{"compound": "Fe31Si", "space_group": "Fm-3m", "method": "r2SCAN meta-GGA", "G-modulus [GPa]": 67, "Young's modulus (Y) [GPa]": 179}
{"compound": "ScPd5Sb(112)", "space_group": "P4/mmm", "method": "r2SCAN meta-GGA", "work function φ [eV]": 4.6}
{"compound": "MgRu2O6", "space_group": "P-31m", "method": "r2SCAN meta-GGA", "maximum local moment m_max [Bohr magnetons]": 1.46, "spontaneous magnetization [T]": 0.00, "ferromagnetic stabilization energy relative to the lowest competing magnetic order [meV per magnetic atom]": -60}
{"compound": "SrInBi2", "space_group": "P4/nmm", "method": "r²SCAN+rVV10", "magnetization M [Bohr magnetons per atom]": 0.0}
{"compound": "ZrTi3Ge2", "space_group": "I4mm", "system": "(001) surface", "method": "r2SCAN meta-GGA", "γ_surf [J m-2]": 1.6}
{"compound": "Nb3Rh7", "space_group": "C2/m", "method": "r2SCAN meta-GGA", "mean atomic volume [Å^3/atom]": 15}
{"compound": "Tb2PbTe", "space_group": "R-3m", "method": "r2SCAN meta-GGA", "heat of formation [eV/atom]": -1.2}
{"compound": "Ga3SiCN3", "space_group": "Pmn21", "method": "HSE06+D3", "calculated bandgap [eV]": 3.7}
{"compound": "kesterite Cu2BeSnSe4", "method": "DD-r²SCANH with spin-orbit coupling", "calculated bandgap [eV]": 1.0}
{"compound": "Li3GdP2(0001)", "space_group": "P-3m1", "method": "r2SCAN meta-GGA", "remark": "may be polar", "γ_surf [J m-2]": 0.9}
{"compound": "Mg2InSbN4", "space_group": "Pmn2_1", "system": "Mn substituting for Sb", "method": "the study of a defect in HSE06 (with r²SCAN's lattice and size correction)", "HSE06 donor charge transition level below the conduction band minimum [eV]": 1.61, "depth of the deepest CTL from the closest band edge (HSE06 hybrid functional) [eV]": 0.66}
{"compound": "CuCd2GaTe4", "space_group": "I-4", "method": "HSE06 hybrid DFT", "calculated bandgap [eV]": 1.3}